Calculated properties

Compound, System, Theory, Remark, Result
gaseous SO2F2⁺, "doublet, cation of: sulfuryl fluoride", ωB97X-D3(BJ), -, Hirshfeld charge on S 0.77 e; lowest O Hirshfeld atomic charge -0.01 e; highest q_Hirshfeld among the O atoms 0.06 e; Hirshfeld charge on each F atom 0.09 e; Hirshfeld ρs(S) 0.02; minimum Hirshfeld spin population on any O atom 0.36
gaseous S(O)H⁻, "singlet, anion of: hydridooxosulfur", ωB97X-D3(BJ), -, Hirshfeld charge on S -0.36 e; Hirshfeld charge on O -0.60 e; Hirshfeld charge on H -0.04 e
gaseous SO2Cl, name: chlorodioxosulfur, ωB97X-D3(BJ), -, Hirshfeld charge on S 0.49 e; Hirshfeld charge on each O atom -0.23 e; Hirshfeld charge on Cl -0.02 e; Hirshfeld ρs(S) 0.38; unpaired spin population on each oxygen from Hirshfeld analysis 0.20; Hirshfeld ρs(Cl) 0.22
gaseous SO2H2⁻, "doublet, anion of: dihydridodioxosulfur", ωB97X-D3(BJ), the ion is at best metastable, Hirshfeld charge on S 0.15 e; Hirshfeld charge on each O atom -0.48 e; Hirshfeld charge on each H atom -0.10 e; Hirshfeld ρs(S) 0.43; unpaired spin population on each oxygen from Hirshfeld analysis 0.04; unpaired spin population on each hydrogen from Hirshfeld analysis 0.25
gaseous SF4Cl, name: chlorotetrafluorosulfur, ωB97X-D3(BJ), -, Hirshfeld charge on S 0.51 e; lowest F Hirshfeld atomic charge -0.13 e; highest q_Hirshfeld among the F atoms -0.06 e; Hirshfeld charge on Cl -0.10 e; Hirshfeld ρs(S) 0.38; minimum Hirshfeld spin population on any F atom -0.01
gaseous SO2Br2⁻, "doublet, anion of: dibromodioxosulfur", ωB97X-D3(BJ), -, Hirshfeld charge on S 0.38 e; Hirshfeld charge on each O atom -0.33 e; Hirshfeld charge on each Br atom -0.36 e; Hirshfeld ρs(S) 0.21; unpaired spin population on each oxygen from Hirshfeld analysis 0.03; unpaired spin population on each bromine from Hirshfeld analysis 0.36